DFT results

ZrPtGe (F-43m), -3% uniaxial strain along [110] | PBE | ΔE vs. the undeformed cell: 9.418 meV/atom | uniaxial stress (tension positive): -4.935 GPa
half-Heusler MgCuSb (F-43m) | PBEsol | DOS within ~0.2 eV of EF: 0.146 states/eV per atom | G_Hill: 40.47 GPa | aggregate Young's modulus Y (VRH): 102.9 GPa | second-order elastic constant C11: 116.5 GPa | second-order elastic constant C12: 54.03 GPa | second-order elastic constant C44: 48.13 GPa